Calculated properties

At the DFT (PBEsol) level, NbWMo (P3m1, #156) shows a density of states within about 0.4 eV of the Fermi energy of 0.508 states/eV per atom.
According to DFT (PBEsol), a nitrogen-on-oxygen substitution (site 3 of 3) in RuIr3O8 (C2/m, #12) (N doping level: 12.5%) has a density of states within about 0.4 eV of the Fermi energy of 0.451 states/eV per atom.
According to r2SCAN meta-GGA, a neutral antimony antisite on the indium site in InSbTe3 (P-1, #2) (30 atoms per supercell) has a density of states within about 0.4 eV of the Fermi energy of 0.297 states/eV per atom.
At the DFT (PBEsol) level, a gallium-on-aluminum substitution (site 5 of 8) in Ti3MoAl8 (Imm2, #44) (Ga doping level: 6.25%) (remark: doubtful: the cells may differ in a second way, such as a distortion that only some of them made, so their differences needn't come from the stated change) shows a density of states within about 0.4 eV of the Fermi energy of 0.545 states/eV per atom.
According to SCAN, Si4GeC3 (P-43m, #215) (remark: doubtful) has a density of states within about 0.4 eV of the Fermi energy of 0.094 states/eV per atom.
At the r2SCAN meta-GGA level, Ga2PN (C2/m, #12) shows a density of states within about 0.4 eV of the Fermi energy of 0.052 states/eV per atom and a mixing enthalpy with respect to R-3m GaP and R-3m GaN of -24.86 meV/atom.
At the r2SCAN+D3(BJ) level, Ga substituting for Ge in BeGeAs2 (R3m) (1 in 7) shows a density of states within about 0.4 eV of the Fermi energy of 0.124 states/eV per atom.
At the r2SCAN meta-GGA level, a neutral nitrogen-site vacancy (next to 4 Hf and 2 Ti) in HfTi2N3 (I4/mmm, #139) (30 atoms per supercell) shows a density of states within about 0.4 eV of the Fermi energy of 0.389 states/eV per atom.